First-principles data

Task: estimate the r2SCAN ΔSCF on r2SCAN+rVV10 geometries result for a Cl atom (in ClF; bonded to F, and to O of the surface) of reacted ClF3 (split into ClF2 (on In and O) and F (on In)) on bare bixbyite In2O3(111) (coverage 0.56 per nm²) (remark: not checked against measurements; other products may be lower; less sure, as electrons probably drifted into a level that the hole pulls down).
Answer: core-level Cl 2p3/2 binding-energy shift (relative to Cl bonded to 3 F in gaseous ClF3) -3.82 eV and final-state (screening) part of the Cl 2p3/2 shift (relative to Cl bonded to 3 F in gaseous ClF3) -2.56 eV

Task: estimate the HSE06 ΔSCF on r2SCAN+rVV10 geometries result for a Cl atom (bonded to B, and to Hf of the surface; accepting an H bond from N) of intact adsorbed BCl3 on aminated monoclinic HfO2(001), with 3.8 bridging NH2 and 3.8 bridging OH per nm² (coverage 0.95 per nm²) (remark: not checked against measurements; the surface is metastable, as it has a lower form).
Answer: core-level Cl 2p3/2 binding-energy shift (relative to Cl bonded to B in gaseous BCl3) -3.27 eV

Task: estimate the HSE06 ΔSCF on r2SCAN+rVV10 geometries result for a Cl atom (bonded to B; accepting 2 H bonds from N; one of 3 alike) of intact adsorbed BCl3 on β-Si3N4(10-10) (4.5 NH2/nm², 4.5 NH/nm²) (adsorbed at a surface density of 0.76 × 10¹⁴ per cm²) (remark: not checked against measurements).
Answer: core-level Cl 2p3/2 binding-energy shift (relative to Cl bonded to B in gaseous BCl3) -3.28 eV

Q: What does PBEsol ΔSCF on r2SCAN+rVV10 geometries give for a Cl atom (in Cl3W; bonded to W, and to Rh of the surface) of the adsorbed product of the step WCl4* → WCl3* + Cl* (earlier: WCl5 dissociates at its bond to Cl) on bare Rh(111) (coverage 1.01 per nm²) (remark: not checked against measurements; the product may have lower forms)?
A: The core-level Cl 2p3/2 binding-energy shift (relative to Cl bonded to H in gaseous HCl, after adding the adsorbate-free surface's work function) is -3.25 eV.

Task: estimate the HSE06 ΔSCF on r2SCAN+rVV10 geometries result for a Cl atom (bonded to Si, and to Zn of the surface) of intact adsorbed SiMe3Cl on fluorinated w-ZnO(10-10), 11.9 F nm⁻² (adsorbed at a surface density of 0.75 × 10¹⁴ per cm²) (remark: not checked against measurements; the surface is metastable, as it has a lower form; at best metastable, as a reacted form is lower; a bond of the surface opens).
Answer: core-level Cl 2p3/2 binding-energy shift (relative to Cl bonded to Si in gaseous SiMe3Cl) 1.49 eV

Q: What does r2SCAN ΔSCF on r2SCAN+rVV10 geometries give for a Cl atom (bonded to Hf) of intact adsorbed HfCl4 on bare α-Al2O3(1-102) (coverage 0.82 per nm²) (remark: not checked against measurements)?
A: The core-level Cl 2p3/2 binding-energy shift (relative to Cl bonded to Hf in gaseous HfCl4) is -2.67 eV, the initial-state part of the Cl 2p3/2 shift (relative to Cl bonded to Hf in gaseous HfCl4) is -1.70 eV and the final-state (screening) part of the Cl 2p3/2 shift (relative to Cl bonded to Hf in gaseous HfCl4) is -0.97 eV.

Task: estimate the PBEsol ΔSCF on r2SCAN+rVV10 geometries result for a Cl atom (bonded to Al, and to Si of the surface) of intact adsorbed AlMeCl2 on bare (010) surface of NiSi (space group Pnma, b < a and b < c) (adsorbed at a surface density of 0.89 × 10¹⁴ per cm²) (remark: not checked against measurements; the thin slab distorts; the surface is metastable, as it has a lower form; at best metastable, as a reacted form is lower).
Answer: core-level Cl 2p3/2 binding-energy shift (relative to Cl bonded to Al in gaseous AlMeCl2, after adding the adsorbate-free surface's work function) -1.70 eV

Task: estimate the PBEsol ΔSCF on r2SCAN+rVV10 geometries result for a Cl atom (bonded to Mo, and to Si of the surface) of intact adsorbed MoOCl4 on Si(100)-(2×1), with one H on each dimer atom (coverage 0.85 per nm²) (remark: not checked against measurements; partly dissociated, with a bond stretched by over 18%; at best metastable, as a reacted form is lower; a bond of the surface opens).
Answer: core-level Cl 2p3/2 binding-energy shift (relative to Cl bonded to Mo in gaseous MoOCl4) -1.64 eV

Task: estimate the r2SCAN ΔSCF on r2SCAN+rVV10 geometries result for a Cl atom (bonded to Ta of the surface) of the adsorbed product of the step MoO2Cl2 → MoO2Cl* + Cl* on clean c-TaN(100) with a distorted structure (adsorbed at a surface density of 0.65 × 10¹⁴ per cm²) (remark: not checked against measurements; the thin slab distorts; the surface is metastable, as it has a lower form; the program warned about the relaxation's electronic state; the slab is probably too thin, so it may be 0.4 eV off; the product may have lower forms).
Answer: core-level Cl 2p3/2 binding-energy shift (relative to Cl bonded to Mo in gaseous MoO2Cl2, after adding the adsorbate-free surface's work function) -5.02 eV, initial-state part of the Cl 2p3/2 shift (relative to Cl bonded to Mo in gaseous MoO2Cl2, after adding the adsorbate-free surface's work function) -2.79 eV and final-state (screening) part of the Cl 2p3/2 shift (relative to Cl bonded to Mo in gaseous MoO2Cl2, after adding the adsorbate-free surface's work function) -2.23 eV

Task: estimate the r2SCAN ΔSCF on r2SCAN+rVV10 geometries result for a Cl atom (bonded to Si; accepting an H bond from O) of intact adsorbed SiCl4 on hydroxylated m-ZrO2(-111) at a bridging OH coverage of 4.5 nm⁻² (adsorbed at a surface density of 0.75 × 10¹⁴ per cm²) (remark: not checked against measurements; partly dissociated, with a bond stretched by over 18%; a bond of the surface opens).
Answer: core-level Cl 2p3/2 binding-energy shift (relative to Cl bonded to Si in gaseous SiCl4) -3.40 eV, initial-state part of the Cl 2p3/2 shift (relative to Cl bonded to Si in gaseous SiCl4) -1.85 eV and final-state (screening) part of the Cl 2p3/2 shift (relative to Cl bonded to Si in gaseous SiCl4) -1.55 eV

Q: What does PBEsol ΔSCF on r2SCAN+rVV10 geometries give for a Cl atom (bonded to Ga of the surface) of reacted Si2Cl6 (split into Cl5Si2 (on As) and Cl (on Ga)) on pristine GaAs (110) facet (adsorbed at a surface density of 0.74 × 10¹⁴ per cm²) (remark: not checked against measurements; other products may be lower)?
A: The core-level Cl 2p3/2 binding-energy shift (relative to Cl bonded to Si in gaseous Si2Cl6) is -3.49 eV.

Task: estimate the PBEsol ΔSCF on r2SCAN+rVV10 geometries result for a Cl atom (bonded to W) of intact adsorbed WCl5 on bare Co(0001) (coverage 1.19 per nm²) (remark: not checked against measurements; a charge-transfer final state, so the main line may lie higher).
Answer: core-level Cl 2p3/2 binding-energy shift (relative to Cl bonded to H in gaseous HCl, after adding the adsorbate-free surface's work function) -4.43 eV